Simulation summary

compound  symmetry  functional  modulus of elasticity in shear [GPa]  Young's modulus [GPa]
Sc3Se2S2  R-3m, #166  r²SCAN  23  57
kusachiite (copper bismuth oxide)  -  r2SCAN+rVV10  29  76
Bi3InS6  R3m, #160  r2SCAN+rVV10  17  43
Ti3GaC4  Pm-3m, #221  r²SCAN  150  372
BiCuSe  Pmn21, #31  r²SCAN  22  61
KTlPb  Imma, #74  r²SCAN  10  26
Ag2BiCuTe4  I-42m, #121  r2SCAN+rVV10  7  21
Ta4N5  I4/m, #87  r2SCAN+rVV10  187  468
Ag2Ga2TeS3  C2  r2SCAN+rVV10  15  42
SrCa2AlN3  P21/c  r²SCAN  52  133
La3Ga3Al2SnO14  P321  r²SCAN  50  135
CdIn4P4Se  R3m  r2SCAN+rVV10  29  76
Ca3Au  Pnma, #62  r²SCAN  10  27
Fe2AlO2(BO3)  Pbam  r2SCAN+U  66  176
PtGe2 (platinum digermanide)  Pnnm, #58  GGA-PBEsol  58  151
AgZn2F5  Cmcm  r²SCAN  21  58